{"compound": "Zr5S2", "space_group": "No. 15", "system": "(001) face, 9.6 Å film", "method": "PBEsol", "work function [eV]": 3.51}
{"compound": "VRu2Zn", "space_group": "No. 225", "method": "PBEsol", "density of states within about 0.4 eV of the Fermi level [states/eV per atom]": 0.820}
{"compound": "In2TeSe", "space_group": "No. 156", "system": "neutral selenium vacancy (site 1 of 2), 32-atom cell, from the pure elements", "method": "LDA", "remark": "doubtful: it includes the strain energy of another functional's geometry", "formation energy [eV]": 2.79}
{"compound": "PdRh2PtAg2", "space_group": "C2/m", "method": "PBEsol", "volume [Å³ per atom]": 14.9}
{"compound": "Sn3Ge4C", "space_group": "No. 156", "system": "(11-20) face, 10.1 Å film", "method": "PBEsol", "work function [eV]": 4.52}
{"compound": "SrCaCu2As2", "space_group": "No. 164", "system": "(11-20) face, 8.3 Å film", "method": "PBEsol", "electron affinity [eV]": 3.06}
{"compound": "Ca2CrTaO6", "space_group": "No. 12", "system": "neutral calcium vacancy, 40-atom cell, from the pure elements", "method": "WC", "remark": "not the ground state; doubtful: it includes the strain energy of another functional's geometry", "formation energy [eV]": 6.23}
{"compound": "Mg3Pt7", "space_group": "No. 12", "system": "(100) face, 13.9 Å film", "method": "PBEsol", "work function [eV]": 4.21}
{"compound": "CsAu2P", "space_group": "No. 63", "system": "(010) face, 14.4 Å film", "method": "HSE06", "electron affinity [eV]": 1.79}
{"compound": "In6GaAs7", "space_group": "No. 119", "system": "substitutional mercury impurity at the indium site (site 1 of 3), 1 in 12", "method": "PET-OMAD-S (machine-learned potential)", "substitution energy [eV]": 1.00}
{"compound": "SrPd4Si2", "space_group": "No. 136", "system": "(001) face, 5.6 Å film", "method": "HSE06", "remark": "doubtful: it includes the strain energy of another functional's geometry", "surface energy [J/m²]": 1.24}
{"compound": "Nb3V4Sn2", "space_group": "No. 164", "method": "HSE06", "remark": "doubtful: it includes the strain energy of another functional's geometry", "formation energy [eV per atom]": -0.11}
{"compound": "RuPdAs", "space_group": "F-43m", "system": "(110) surface, 12.1 Å film", "method": "PBEsol", "surface energy [J/m²]": 1.63}
{"compound": "In5Sn2Bi4", "space_group": "No. 10", "system": "neutral bismuth-on-tin antisite, 33-atom cell, from the pure elements", "method": "vdW-DF3-opt2", "remark": "doubtful: it includes the strain energy of another functional's geometry", "formation energy [eV]": 0.13}
{"compound": "Co2Ge", "space_group": "P4/nmm", "system": "(001) surface, 17.5 Å film", "method": "r2SCAN", "net magnetic moment [μB per atom]": 0.86}
{"compound": "VNi", "space_group": "No. 123", "system": "(110) face, 10.6 Å film", "method": "PBEsol", "density of states within about 0.2 eV of the Fermi level [states/eV per atom]": 1.176}